First-principles data

Compound & Symmetry & System & Functional & Remark & Result \\
\hline
thallium lead zirconium sulfide Tl$_{2}$PbZrS$_{4}$ & C2/c, no. 15 & Zr$_\text{Pb}$ (q = 0), 32-site supercell & optB88-vdW & doubtful: the moment doesn't fit the electron count, so bands are partly filled on this k-mesh & net spin moment of the cell 1.888 μB; largest spin moment on one atom 0.675 μB \\
cesium scandium sulfide CsScS$_{2}$ & R3m, no. 160 & P$_\text{S}$ (site 2 of 2), 1 in every 14 substituted & PBEsol & - & net spin moment of the cell 0.997 μB; largest spin moment on one atom 0.376 μB \\
beta-silylpotassium & - & H$_\text{i}$ (q = 0), 40-site supercell & TM & - & net spin moment of the cell 1 μB; largest spin moment on one atom 0.128 μB \\
α-strontium metasilicate & C2/c, no. 15 & Au$_\text{Si}$ (site 2 of 2), 1 in every 6 substituted & r2SCAN & - & net spin moment of the cell 1 μB; largest spin moment on one atom 0.335 μB \\
tetragonal tungsten(VI) oxide & P4/ncc, no. 130 & Lu$_\text{W}$, 1 in every 8 substituted & BEEF-vdW & - & net spin moment of the cell 3 μB; largest spin moment on one atom 0.855 μB \\
Ga4Al3P3As4 & Cm & neutral H interstitial, 28-atom cell & r2SCAN & - & net spin moment of the cell 1 μB; largest spin moment on one atom 0.082 μB \\
magnesium hexafluorotitanate & Fm-3m, no. 225 & Cu$_\text{Mg}$, 1 in every 8 substituted & PBEsol & - & net spin moment of the cell 1 μB; largest spin moment on one atom 0.788 μB \\
In6AlP2As5 & Cm & neutral In-on-P antisite (next to 4 In), 42-atom cell & PBEsol+D3(BJ) & doubtful: the moment doesn't fit the electron count, so bands are partly filled on this k-mesh & net spin moment of the cell 0.854 μB; largest spin moment on one atom 0.067 μB \\
ReO3-type aluminium fluoride & - & Ge$_\text{Al}$, 1 in every 16 substituted & LDA & - & net spin moment of the cell 1 μB; largest spin moment on one atom 0.924 μB \\
strontium hexafluorogermanate & R-3, no. 148 & Cu$_\text{i}$ (q = 0), 32-site supercell & TASK & - & net spin moment of the cell 1 μB; largest spin moment on one atom 0.502 μB \\
M-gadolinium tantalate & - & Cl$_\text{O}$ (4-fold site), 1 in every 16 substituted & TASK & - & net spin moment of the cell 29 μB; largest spin moment on one atom 6.765 μB \\
rubidium potassium mercury phosphide Rb$_{2}$K$_{2}$HgP$_{2}$ & R-3m, no. 166 & S$_\text{P}$, 1 in every 8 substituted & RS-DDH & doubtful & net spin moment of the cell 1 μB \\
ScPbIO$_{6}$ & P312, no. 149 & Sc$_\text{i}$ (q = 0), 27-site supercell & PBEsol & - & net spin moment of the cell 0.999 μB; largest spin moment on one atom 0.128 μB \\
RhTe$_{6}$Cl$_{3}$ & R-3c, no. 167 & S$_\text{Cl}$, 1 in every 12 substituted & r²SCAN+D3(BJ)-ATM & doubtful & net spin moment of the cell 0.500 μB; largest spin moment on one atom 0.080 μB \\
lithium strontium niobium oxide LiSr$_{3}$NbO$_{6}$ & R-3c, no. 167 & Pt$_\text{Li}$, 1 in every 4 substituted & LDA & - & net spin moment of the cell 0.999 μB; largest spin moment on one atom 0.583 μB \\
ivsite (Na$_{3}$HS$_{2}$O$_{8}$) & - & N$_\text{O}$ (site 2 of 8), 1 in every 32 substituted & PBEsol & - & net spin moment of the cell 1 μB; largest spin moment on one atom 0.271 μB \\